According to PET-OMat-S (machine-learned potential), the neutral V_W defect in Mo₃WGe₅Si₃ [#99] (pure-element reservoirs, 48-atom supercell) has an energy of formation of 2.64 eV.
According to HSE06 hybrid DFT, a neutral H interstitial in Sr2Ag3In6 [P31m] (33-atom cell, from the pure elements) (remark: doubtful: it includes the strain energy of another functional's geometry) has an energy of formation of 0.41 eV.
At the SevenNet-0 (machine-learned potential) level, the neutral V_Sc defect in scandium monoselenide [#194] (32-atom simulation cell, Sc-rich chemical potentials) shows an energy of formation of 0.64 eV.
At the DFT (PBEsol) level, the neutral V_Bi defect (7-fold site) in Bi₂MnTe₄ [#2] (pure-element reservoirs, 28-atom supercell) (remark: not the ground state) shows an energy of formation of 0.82 eV.